{"formula": "Nb4GaSi", "sg": "P4/mcc", "xc": "r²SCAN", "elastic constant (C11) [GPa]": 305, "elastic constant (C12) [GPa]": 128, "elastic constant (C13) [GPa]": 133, "elastic constant (C33) [GPa]": 294, "elastic constant (C44) [GPa]": 132, "elastic constant (C66) [GPa]": 121}
{"formula": "Y4Te3S4", "sg": "C2/m", "xc": "r²SCAN+rVV10", "elastic constant (C46) [GPa]": 11.9}
{"formula": "Nb2RhS6", "sg": "C2/m", "xc": "r²SCAN+rVV10", "elastic constant (C11) [GPa]": 43.7, "elastic constant (C12) [GPa]": 11.0, "elastic constant (C13) [GPa]": 20.9, "elastic constant (C22) [GPa]": 204, "elastic constant (C23) [GPa]": 34.1, "elastic constant (C33) [GPa]": 185}
{"formula": "ordered PdSn0.5Ge0.5", "sg": "P21/c", "xc": "r²SCAN", "elastic constant (C11) [GPa]": 136, "elastic constant (C12) [GPa]": 105, "elastic constant (C13) [GPa]": 117, "elastic constant (C22) [GPa]": 145, "elastic constant (C23) [GPa]": 101, "elastic constant (C33) [GPa]": 170}
{"formula": "C14H8AgN3O3", "sg": "P-1", "xc": "r²SCAN+rVV10", "elastic constant (C45) [GPa]": -0.7, "elastic constant (C46) [GPa]": 1.5, "elastic constant (C56) [GPa]": -0.6}
{"formula": "Ba2ZnIn2", "sg": "C2/m", "xc": "r²SCAN", "elastic constant (C11) [GPa]": 47.6, "elastic constant (C12) [GPa]": 20.5, "elastic constant (C13) [GPa]": 12.9, "elastic constant (C22) [GPa]": 47.0, "elastic constant (C23) [GPa]": 16.9, "elastic constant (C33) [GPa]": 52.9}
{"formula": "La6Rh3Au", "sg": "P21/m", "xc": "r²SCAN", "elastic constant (C11) [GPa]": 65.0, "elastic constant (C12) [GPa]": 40.2, "elastic constant (C13) [GPa]": 38.1, "elastic constant (C22) [GPa]": 79.0, "elastic constant (C23) [GPa]": 39.7, "elastic constant (C33) [GPa]": 59.2}
{"formula": "Sc6C2O3N", "sg": "C2/m", "xc": "r²SCAN", "elastic constant (C44) [GPa]": 130, "elastic constant (C55) [GPa]": 129, "elastic constant (C66) [GPa]": 144, "elastic constant (C15) [GPa]": 9.2, "elastic constant (C25) [GPa]": -9.7, "elastic constant (C35) [GPa]": 0.0}